* hexagonal lanthanum oxide, Y dopant on a La site adjacent to an O interstitial (Y_La–O_i), charge -1, spin 1/2, about Cs symmetry, nucleus: La with 7 O at 2.28 to 2.77 Å, 4.65 Å from the atom with the most spin: r²SCAN on HSE06 geometries (remark: this charge is never the stable one; the isotropic part lacks core polarization) isotropic ¹³⁹La hyperfine coupling a 17.0 MHz, axial ¹³⁹La hyperfine coupling b (A∥ = a + 2b) 1.72 MHz
* alpha-Al2O3 (R-3c), Ca on Al's site next to La on Al's site, charge 0, spin 1/2, about C1 symmetry, nucleus: La with 10 O at 2.14 to 2.99 Å, part of the defect, 4.09 Å from the atom with the most spin: PBEsol on HSE06 geometries (remark: the isotropic part lacks core polarization) isotropic ¹³⁹La hyperfine coupling a 3.30 MHz, axial ¹³⁹La hyperfine coupling b (A∥ = a + 2b) 72.3 MHz
* monoclinic HfO2 (P21/c), La on Hf's site next to S on O's site, charge 0, spin 1/2, on the O site with 3 Hf at a mean 2.08 Å, about C1 symmetry, nucleus: La with 6 O at 2.24 to 2.45 Å and 1 S at 2.94 Å, part of the defect, 2.94 Å from the atom with the most spin: PBEsol on HSE06 geometries (remark: this charge is never the stable one; the isotropic part lacks core polarization) isotropic ¹³⁹La hyperfine coupling a 36.8 MHz, axial ¹³⁹La hyperfine coupling b (A∥ = a + 2b) 16.6 MHz
* HZO (Pc, monoclinic), La dopant on a Hf site adjacent to a Sc dopant on a Hf site (LaHf–ScHf), polar orthorhombic phase, Hf and Zr in alternate (001) planes, charge -1, spin 1/2, about C1 symmetry, nucleus: La with 8 O at 2.30 to 2.94 Å, part of the defect, 2.31 Å from the atom with the most spin: r²SCAN on HSE06 geometries (remark: this charge is never the stable one; the isotropic part lacks core polarization) isotropic ¹³⁹La hyperfine coupling a 143 MHz, axial ¹³⁹La hyperfine coupling b (A∥ = a + 2b) 48.6 MHz